Computed values

aq. reaction producing H2O + Si(SiH3)3(OSiH3) from H2O2 + Si(SiH3)4, 1 M undissociated species in pure water, implicit solvent only by ωB97M-V/SMD//B3LYP-D4 (remark: checked against only a few measurements) → free energy of reaction ΔG_r (T = 25 °C) -464.9 kJ mol⁻¹, reaction energy (electronic, no ZPE or thermal corrections) -478.3 kJ mol⁻¹
conversion of Si(CH3)3(OSiH3) and H3PO4 to Si(CH3)3(OP(O)(OH)2) and SiH3(OH) in aqueous medium, 1 M undissociated species in pure water, implicit solvent only by r²SCAN-D4/SMD//B3LYP-D4 (remark: checked against only a few measurements) → free energy of reaction ΔG_r (T = 25 °C) -0.6 kJ mol⁻¹
the aqueous reaction HCl + Ta(O)(OH)2(OTa(O)(OH)2) → Ta(O)Cl(OH)2 + Ta(O)(OH)3, undissociated molecules at 1 mol/L in pure water, no explicit solvent by LC-ωPBE-D3(BJ)/SMD//B3LYP-D4 (remark: checked against only a few measurements) → free energy of reaction ΔG_r (T = 25 °C) -6.6 kJ mol⁻¹
the aqueous reaction HF + Si(OH)3(OAl(OH)2(H2O)) → SiF(OH)3 + Al(OH)3(H2O), undissociated molecules at 1 mol/L in pure water, no explicit solvent by PBE0-D3(BJ)/SMD//B3LYP-D4 (remark: checked against only a few measurements; the continuum hydrates HF too weakly) → free energy of reaction ΔG_r (T = 25 °C) -14.5 kJ mol⁻¹
the aqueous reaction Si(OH)(NH2)2(OSiH3) + H2O → Si(OH)2(NH2)2 + SiH3(OH), undissociated molecules at 1 mol/L in pure water, no explicit solvent by r²SCAN-D4/SMD//B3LYP-D4 (remark: checked against only a few measurements) → free energy of reaction ΔG_r (T = 25 °C) 6.1 kJ mol⁻¹
conversion of H2O2 + Si(OH)3(OAl(OH)2(H2O)) to Al(OH)2(OOH)(H2O) + Si(OH)4 in water, 1 M undissociated species in pure water, implicit solvent only by PBE0-D3(BJ)/SMD//B3LYP-D4 (remark: checked against only a few measurements) → free energy of reaction ΔG_r (T = 25 °C) 34.4 kJ mol⁻¹
aqueous reaction H2O + H9N3O2Si3 (SMILES O[Si]1(O)N[SiH2]N[SiH2]N1) → Si(OH)3(NHSiH2NHSiH2NH2), 1 M undissociated species in pure water, implicit solvent only by ωB97M-V/C-PCM//B3LYP-D4 (remark: checked against only a few measurements) → free energy of reaction ΔG_r (T = 25 °C) -32.7 kJ mol⁻¹
aqueous reaction HF + H4O7Si4 (SMILES O[Si]12O[SiH]3O[SiH](O[SiH](O3)O1)O2) → H5FO7Si4 (SMILES O[SiH]1O[SiH]2O[SiH](O1)O[Si](O)(F)O2), 1 M undissociated species in pure water, implicit solvent only by ωB97M-V/SMD//B3LYP-D4 (remark: checked against only a few measurements; the continuum hydrates HF too weakly) → free energy of reaction ΔG_r (T = 25 °C) -76.9 kJ mol⁻¹, reaction energy (electronic, no ZPE or thermal corrections) -108.0 kJ mol⁻¹
aq. reaction producing HCl + SiFCl3 from SiCl4 + HF, 1 M undissociated species in pure water, implicit solvent only by PBE0-D3(BJ)/SMD//B3LYP-D4 (remark: checked against only a few measurements; the continuum hydrates HF too weakly) → free energy of reaction ΔG_r (T = 25 °C) -33.9 kJ mol⁻¹
the aqueous reaction HF + Y(OH)2(OYF2(H2O))(H2O) → YF3(H2O) + Y(OH)3(H2O), undissociated molecules at 1 mol/L in pure water, no explicit solvent by ωB97M-V/C-PCM//B3LYP-D4 (remark: checked against only a few measurements) → free energy of reaction ΔG_r (T = 25 °C) -21.1 kJ mol⁻¹
aq. reaction producing GaCl2(OH)(H2O) + SbH3 from H2O + GaCl2(SbH2)(H2O), 1 M undissociated species in pure water, implicit solvent only by ωB97M-V/C-PCM//B3LYP-D4 (remark: checked against only a few measurements) → free energy of reaction ΔG_r (T = 25 °C) 7.5 kJ mol⁻¹
aq. reaction producing In(OH)2(ONH2)(H2O) + H2O from H2O2 + In(OH)2(NH2)(H2O), 1 M undissociated species in pure water, implicit solvent only by r²SCAN-D4/SMD//B3LYP-D4 (remark: checked against only a few measurements) → free energy of reaction ΔG_r (T = 25 °C) -71.7 kJ mol⁻¹